Compound, Space group, Theory, Average electron effective mass [m_e]
TiSn₃S₅Se₃, No. 160, DFT-HSE06, 0.47
ScAlPAs, P-4m2, MGGAC, 0.53
MgCdZn3SSe4, Cm, DFT-PBEsol, 0.12
AgCuAl2Te4, I-42m, DFT-HSE06, 0.15